First-principles data

GaAs(110), with one OH on each top Ga and one H on each top As, recoil ejection of OH from the surface, kick along the outward normal to the group OH as a whole, which has 1 O-Ga bond to the surface and whose O lies 0.49 Å below the highest atom, 1.35 nm² cell at 0 K / RPBE on r2SCAN geometries (remark: not checked against measurements) / energy to remove a neutral OH fragment to infinity without any relaxation 3.96 eV
CuAl2 (I4/mcm), V on Cu's site / r²SCAN / QTAIM atomic charge q(V) -0.33 e / V site moment, m(V) 1.61 μ_B / relaxation volume 7.1 Å³ / minimum V-Cu distance 2.43 angstrom / minimum V-Al distance 2.59 angstrom
near-interface N vacancy in SiO2/GaN(1-100), 0.5 Å into the GaN from interface 1 / r²SCAN (remark: one site in one model; a metastable level in HSE06; includes a wider rearrangement of the stack; the same calculation in HSE06 missed its lab check) / (+2/+1) charge transition level above the VBM of GaN 0.82 eV
solid Zr(C16H29Si)(C7H7) (C16H29Si has SMILES Cc1c(C(C)C)c(C(C)C)c(C)[c-]1[Si](C)(C)C, C7H7 has SMILES C1=CC=C[CH-]C=C1), molecular crystal, space group Cmce, 4 formula units per primitive cell / rev-vdW-DF2 (remark: this method missed its lab check on differences between like compounds; this functional's sublimation energies depend on the pseudopotentials) / static energy of sublimation ΔE_sub, phonons and molecular vibrations excluded 141.6 kJ/mol / subl. enthalpy (298 K, ΔE_static − 2RT approximation) 136.6 kJ/mol / static sublimation energy without molecular relaxation 145.4 kJ/mol / monomer relaxation energy E(optimized) − E(crystal geometry) -3.8 kJ/mol
the aqueous cleavage of the Ga-N bond of GaF2(H2O)-NHGa(OH)2(H2O) (a cluster model of GaN) by F⁻, 3 further explicit waters, etchant at 1 mol/L, a path on which the metal first binds the new group / PBE0-D3(BJ)/SMD//B3LYP-D4 (remark: this method missed its lab check; the change with temperature is unreliable; the metal has fewer neighbors than in many solids, so may react far more easily than its film; the metal may hold too few waters; ωB97M-V's barriers on metals are below measured ones; forms with a further bridge, which can be much lower, were left out) / log10 of the Eyring rate constant per bond (s⁻¹) at 80 °C and 1 M etchant 4.6
interstitial O near the interface of ZrO2/SiO2 on Si(001), 0.9 Å into the amorphous SiO2 from interface 1, the upper (001) face of Si against SiO2, bonded to 2 Si at charge +1, bonded to 2 Si at charge -2 / r²SCAN (remark: one site in one model; shallow levels aren't counted; the defect moves or rebonds away from this site; its depth differs with its charge) / q for all EF within the Si band gap -2 e
initially bare rutile SnO2(110), after replacing 0.8 O per nm² by S, reaction O(surface) + H2S(g) → S(surface) + H2O(g), 1.29 nm² cell / rev-vdW-DF2//r2SCAN+rVV10 (remark: not checked against measurements; sensitive to the slab's thickness) / ΔEr averaged over coverage from 0 to this value -0.68 eV
intergranular diffusion of Ti along the Σ5 (210)[001] symmetrical tilt boundary in fcc Cu / r²SCAN (remark: this method missed its lab check; may depend on the cell's width) / minimum activation energy over directions, referenced to bulk diffusion -0.84 eV / segregation-corrected activation energy difference, Qgb + E_seg − Q_bulk (easiest direction) -1.23 eV